Simulation summary

RuFe2Ni3 [P4/mmm] by r²SCAN => total magnetic moment per atom 1.3 μB per atom